Computed values

DFT-PBE gives the (010) surface of Cu2SnS3 (Cc) (5.8 Å film) an electron affinity of 4.83 eV. SevenNet-0 (machine-learned potential) gives CoNiPd2 (P2/m) a volume of 13.4 Å³ per atom. DFT (LDA) predicts that the neutral point defect V(N) (site 8 of 16) in triclinic Si9Ge3N16 (P1) (28 atoms/cell) has a mean outward shift of the defect site's first shell of neighbours of -0.094 Å and a largest shift of a host atom of 0.275 Å. PBE+D3 gives a (100) film of GaAlN2 (gallium aluminum nitride) (~10 Å slab cut parallel to {11-20} of the hexagonal parent structure, with Sb occupying the outermost Al sites) an electron affinity of 2.89 eV. optB88-vdW gives the (001) facet of orthorhombic Au-Ga compound AuGa (Pnma) (t_film = 12.9 Å) a work function of 4.38 eV. DFT-PBEsol predicts that Pb5SSe2Te2 (R3m) has a lattice constant a of 4.381 Å, a lattice constant c of 53.62 Å, a density of 8.278 g/cm³, a mean distance to the nearest neighbour of 3.062 Å and a shortest distance between two atoms of 2.982 Å. DFT-PBEsol predicts that tetragonal Ga2PN (P-4m2) has an energy of mixing from GaP and GaN in the F-43m structure of 236.0 meV/atom. rVV10 gives SnPb3O4 (I4mm) a lattice constant a of 5.693 Å, a lattice constant c of 9.994 Å, a density of 8.247 g/cm³, a mean distance to the nearest neighbour of 2.288 Å and a mean spacing of the layers of 4.997 Å. DFT-PBEsol gives the (10-10) surface of Mg2Cu3Si (P63/mmc) (12.9 Å film) a work function of 4.04 eV. DFT-PBE predicts that the (11-20) facet of hexagonal KSn2AsBr2 (P-6m2) (t_film = 4.2 Å) has an electron affinity of 3.23 eV. revPBE gives the neutral point defect Sn(Ge) (4-fold site) in monoclinic SnGe4SiN8 (C2/m) (28-atom host supercell, chemical potentials taken from the elemental phases) (remark: doubtful: it includes the strain energy of another functional's geometry) a formation energy of 1.05 eV. DFT-PBE gives the (001) facet of monoclinic CoNiSi2 (cobalt nickel silicide) (P2_1) (t_film = 13.3 Å) (remark: doubtful: it includes the strain energy of another functional's geometry) a surface energy of 1.18 J/m². MACE-MPA-0 (machine-learned potential) predicts that monoclinic In2Ga3AlAsP5 (Cm) has a shear modulus (Hill average) of 35.74 GPa, a Young's modulus (Hill average) of 92.46 GPa, a highest zone-centre vibration of the computed cell of 408.4 cm⁻¹, an energy of mixing from In2Ga3AlP6 and In2Ga3AlAs6 in the Cm structure of 6.016 meV/atom, a Poisson's ratio (Hill average) of 0.293 and a Vickers hardness (empirical estimate) of 5.397 GPa. PBE0@PBE predicts that the (001) surface of YNbO4 (P2/c) (13.1 Å film) has an ionization potential of 8.81 eV. DFT (LDA) gives the (10-10) facet of hexagonal close-packed palladium (t_film = 11.8 Å) (remark: doubtful: it includes the strain energy of another functional's geometry) a surface energy of 1.88 J/m². Experiment gives Pd (fcc, Fm-3m) a mean surface energy of 2.1 J/m². optB88-vdW gives the point defect P(S) (next to 2 Mo and 1 Ti) in orthorhombic TiMo2ReS8 (titanium molybdenum rhenium sulfide) (Pmm2) (1 of 16 replaced) a density of states within about 0.4 eV of the Fermi level of 0.467 states/eV per atom. DFT-PBE predicts that the neutral point defect V(Ta) in trigonal TaSi3C4 (P3m1) (32 atoms/cell) (remark: doubtful) has a density of states within about 0.4 eV of the Fermi level of 0.158 states/eV per atom. GFN1-xTB (tight binding) gives cubic Si5Ge3 (P-43m) a bulk modulus of 79 GPa. PET-OMat-S+D3(BJ) (machine-learned potential) predicts that the (010) facet of monoclinic Mg2Zn4S3Te3 (Cm) (t_film = 18.5 Å) has a surface energy of 0.29 J/m². DFT-PBE gives orthorhombic YScInN3 (yttrium scandium indium nitride) (Imm2) a static dielectric constant of 62.5. DFT (LDA) gives the neutral point defect V(Si) in FeB-type hafnium monosilicide (32 atoms/cell) a density of states within about 0.4 eV of the Fermi level of 0.412 states/eV per atom. DFT-PBEsol gives the neutral point defect In(P) in trigonal In2PAs (P3m1) (36-atom host supercell, chemical potentials taken from the elemental phases) (remark: doubtful) a formation energy of 2.24 eV. revPBE+D3(BJ) gives the (010) surface of MgZnO2 (Pmc21) (5.7 Å film) an electron affinity of 3.37 eV. DFT (LDA) gives the (110) facet of monoclinic Os-Ru-Al compound OsRuAl4 (C2/m) (t_film = 11.8 Å) a work function of 4.52 eV.